Simulation summary

Zr3Ga3C in Fd-3m, (110) surface by DFT-r2SCAN -> surface energy 1.62 J/m²
Ca3Bi4 in Fdd2, (110) surface by DFT-r2SCAN -> surface energy 0.51 J/m²
Zn4Se3S(11-20) surface in R3m by r2SCAN+rVV10 -> surface energy 0.56 J/m²
AlNbTi2(021) surface in Cmcm by DFT-r2SCAN -> surface energy 2.32 J/m²
CsSbO3(0001) surface in R-3 by r2SCAN+rVV10 -> surface energy 0.14 J/m²
Ni3RuSi2 in P21/m, (10-1) surface, no spin by DFT-r2SCAN -> surface energy 2.29 J/m²
Zn2Ag10Ca(012) surface in Fmmm by DFT-r2SCAN -> surface energy 0.99 J/m²
Ba2MnZn2As2O2 in I4/mmm, (103) surface by DFT-r2SCAN -> surface energy 0.69 J/m²
ZrHfO(12-2) surface in P2_1/c by DFT-r2SCAN -> surface energy 2.04 J/m²
NiLuO3(010) surface in Pnma by DFT-r2SCAN -> surface energy 1.62 J/m²
ScBi3Se6(001) surface in P2_1/m by r2SCAN+rVV10 -> surface energy 0.36 J/m²
ZnSrBaP2(011) surface in Cmc2_1 by r2SCAN+rVV10 (remark: may be polar) -> surface energy 0.86 J/m²
PtSi3P2(102) surface in P1 by DFT-r2SCAN (remark: may be polar) -> surface energy 1.33 J/m²
BiSr2RbO5(011) surface in Immm by r2SCAN+rVV10 (remark: may be polar) -> surface energy 1.10 J/m²
rock-salt TiO(211) surface by DFT-r2SCAN -> surface energy 0.89 J/m²
RuZnLaSrO6(110) surface in F-43m by DFT-r2SCAN -> surface energy 1.10 J/m²
ZnSmAsO(103) surface in P4/nmm by DFT-r2SCAN (remark: may be polar) -> surface energy 0.95 J/m²
Sr2GeO4(10-1) surface in P2_1/c by DFT-r2SCAN -> surface energy 0.81 J/m²
Cu3SbS3(012) surface in P2_12_12_1 by r2SCAN+rVV10 -> surface energy 0.55 J/m²
AlRb2F5(100) surface in P4/mmm by DFT-r2SCAN -> surface energy 0.28 J/m²
Li2Ti3O7 in P21/m, (10-1) surface by r2SCAN+rVV10 -> surface energy 0.96 J/m²
LiPN2(101) surface in I-42d by r2SCAN+rVV10 (remark: may be polar) -> surface energy 2.60 J/m²
MAX-phase AlHf2C(20-21) surface by DFT-r2SCAN -> surface energy 2.09 J/m²
In8BiAs7 in F-43m, (311) surface by DFT-r2SCAN -> surface energy 0.62 J/m²
thortveitite-type In2Si2O7(110) surface by DFT-r2SCAN -> surface energy 1.00 J/m²
Y3Pd2Si3 in Cmcm, (001) surface by DFT-r2SCAN -> surface energy 1.29 J/m²
BiMg3Sb(10-11) surface in P3m1 by DFT-r2SCAN -> surface energy 0.39 J/m²
ScNiSn in Pnma, (201) surface, no spin by DFT-r2SCAN -> surface energy 1.35 J/m²
NiW3B3(113) surface in Cmcm, NM calculation by DFT-r2SCAN -> surface energy 2.99 J/m²
TiGe2O6(101) surface in P4_2/mnm by DFT-r2SCAN -> surface energy 1.03 J/m²
PbCsPS4(410) surface in Pnma by r2SCAN+rVV10 -> surface energy 0.30 J/m²
MgAs2O4(201) surface in P4_2/mbc by DFT-r2SCAN -> surface energy 0.50 J/m²